DFT results

| formula | system | theory | remark | overall activation barrier E<sub>a</sub> (not ZPE-corrected) [eV] | change in the energy barrier on including zero-point energy [eV] | pre-exponential factor at 300 °C [s⁻¹] |
|---|---|---|---|---|---|---|
| F diffusion into the Si-terminated (112) surface of tetragonal WSi<sub>2</sub> | the most weakly bound atom of an adsorbed layer of 4.8 F atoms/nm² (4 per cell), with the others left on the surface, from its most stable site on the surface to that up to 2.15 Å deep | rev-vdW-DF2 | not checked against measurements; the saddle leads to a state with another adatom moved | 4.93 | -0.01 | 9.7e+11 |